Computed values

compound	symmetry	system	theory	surface energy γ [J/m²]
palladium ditelluride (PdTe2)	P-3m1, trigonal	(11-20) slab, 4.0 Å thick	GGA-PBEsol	0.61